Simulation summary

Within DFT-PBEsol, the (111) surface of TbNiGe2 (Cmcm) (no spin) is found to have a γ_surf of 1.34 J/m^2. V5SiC2 (Immm, orthorhombic) was studied in DFT-r2SCAN, where its K0 equals 245 GPa. Within DFT-r2SCAN, CuPd5Se8 (C2/m, monoclinic) is found to have an E_f of -0.28 eV atom⁻¹. Within DFT-r2SCAN, a (100)-oriented surface of CaFe4Al8 (I4/mmm, tetragonal) is found to have a γ_surf of 1.53 J/m^2. KZnAs (P6_3/mmc, hexagonal) (start: r²SCAN) was studied in GW (G₀W₀@r2SCAN), where its theoretical band gap equals 1.35 eV. Experimentally, ZnS (F-43m) has a density of 4 g/cm³ (sphalerite, 298 K) and a cohesive energy of 609 kJ/mol (zinc blende). Within r2SCAN+rVV10, zinc-blende ZnS (F-43m) is found to have a mass per unit volume of 4.18 g/cc, an energy above the convex hull of competing phases of -571 meV/atom and a crystal binding energy relative to isolated atoms of 3.35 eV atom⁻¹. Within r2SCAN+U, CrHf2O6 (P-1, triclinic) is found to have a largest local moment of 1.87 Bohr magnetons, a magnetic polarization J of 0.24 T and an energy gain of the FM state over the most stable alternative spin configuration of 1 meV per magnetic atom. PtB26N27 (P1) was studied in r2SCAN+rVV10, where its largest local moment equals 0.24 Bohr magnetons, its magnetic polarization J equals 0.00 T and its energy gain of the FM state over the most stable alternative spin configuration equals -7 meV per magnetic atom. Within DFT-r2SCAN, ScCo3P2 (C2/m, monoclinic) (remark: the magnetic order is undecided) is found to have a magnetization M of 0.01 Bohr magnetons per atom. CsNbN2 (Fd-3m, cubic) was studied in DFT-r2SCAN, where its mass per unit volume equals 4.79 g/cc, its energy above the convex hull of competing phases equals 9 meV/atom and its crystal binding energy relative to isolated atoms equals 5.18 eV atom⁻¹. Within DFT-r2SCAN, a (0001)-oriented surface of LiFe6Ge5 (R-3m, rhombohedral) is found to have a non-dissociative H2O adsorption energy with the r2SCAN functional of -0.43 eV. The (0001) surface of Ag3ScCl6 (R-3) (atoms: as cut) was studied in band alignment in G0W0 (on r2SCAN's bands), where its G₀W₀ ionisation potential (IP) equals 6.32 eV and its G0W0 electron affinity equals 1.32 eV.